Computed values

Sn2MgCdO4, sheet | PBEsol (remark: doubtful: the cell and its end members may not have kept one structure) | energy of mixing from SnCdO2 and SnMgO2 as such sheets 2.937 meV/atom